DFT results

[MS1] MnIn [P6/mmm]: magnetic moment = 1.84 μB/atom
[vdW-DF-C09] CaAu3B [P-6m2]: density of states within about 0.2 eV of the Fermi level = 0.373 states/eV per atom
[PBEsol] W2ZnS4 [Fd-3m] (remark: without LO-TO splitting): highest zone-center phonon = 443 cm-1
[rSCAN] K3Au2I [P4/mmm] (remark: doubtful: it includes the strain energy of another functional's geometry): formation energy = -0.75 eV/atom
[r2SCAN] ordered CuGa0.5Al0.5OSe [C2]: formation energy = -1.07 eV/atom
[r2SCAN+rVV10+SOC] ordered PbGe0.5Sn0.5 [Pmm2], at 1.5 GPa: volume = 33.4 Å³/atom
[PBEsol] Zr2N [R-3m]: density = 6.823 g/cm³, mean distance to the nearest neighbour = 2.245 Å, lattice constant a = 3.254 Å, lattice constant c = 15.64 Å, mean distance from the Zr site to its 3 nearest neighbours = 2.245 Å
[HSE03] Cs2KCl3 [P-3m1], constrained to the Cs2KBr3 lattice: theoretical band gap = 5.51 eV
[r2SCAN] cinnabar-type HgSe: highest zone-centre vibration of the computed cell = 227.2 cm⁻¹
[HSE06] Cs2CdCl2Br2 [I4/mmm]: theoretical band gap = 4.02 eV
[MACE-MPA-0 (machine-learned potential)] TiNbWN3 [P-6]: lowest optical phonon at the zone centre (negative if imaginary) = 137.0 cm⁻¹
[HSE03] ZrNbIn [I4mm]: volume = 20.7 Å³/atom
[PET-OMAD-S (machine-learned potential)] Ca4In [I4/m]: lowest optical phonon at the zone centre (negative if imaginary) = 74.57 cm⁻¹
[r2SCAN] chalcopyrite MgSiAs2: shear modulus (Hill average) = 32.60 GPa, Young's modulus (Hill average) = 84.04 GPa, elastic constant C11 = 106.7 GPa, elastic constant C12 = 46.18 GPa, elastic constant C13 = 54.59 GPa, elastic constant C33 = 77.59 GPa
[PBEsol] K6O2S [P-31m]: lowest optical phonon at the zone centre (negative if imaginary) = 37.22 cm⁻¹
[r2SCAN] AlB5P5As [Pm], +2% uniaxial strain along [010], other dimensions held: theoretical smallest direct gap = 0.455 eV
[PBEsol] LaTlSe2 [P6_3/mmc]: hole mass (harmonic mean over directions) = 0.334 m_e, shear modulus (Hill average) = 18.87 GPa, Young's modulus (Hill average) = 48.98 GPa, elastic constant C11 = 64.54 GPa, elastic constant C12 = 28.61 GPa
[r2SCAN+D3(BJ)] NaK2P [Fm-3m]: electron effective mass = 0.16 m_e
[HSE06] ZrAlC2 [P4/mmm]: elastic Debye temperature = 625.9 K
[rev-vdW-DF2] SrPdSb [P-6m2], ε_[1-100] = +1%, uniaxial: density of states within about 0.2 eV of the Fermi level = 0.524 states/eV per atom, mean Fermi velocity = 5.681 10⁵ m/s, energy relative to the unstrained cell = 0.714 meV/atom, uniaxial stress, positive in tension = 0.777 GPa
[MACE-MPA-0 (machine-learned potential)] Ni2Sn3 [P-3m1] (remark: without LO-TO splitting): highest zone-center phonon = 161 cm-1
[HSE06] ordered Ba0.25Sr0.5Ca0.25Se [Cmmm], (010)-plane biaxial strain: +0.75%: theoretical band gap = 2.92 eV
[HSE06] InAl2NP2 [Imm2], (001)-plane biaxial strain: +1.5%: theoretical smallest direct gap = 1.776 eV
[r2SCAN+D3(BJ)-ATM] Y2ScInO [P4/mmm]: volume = 20.2 Å³/atom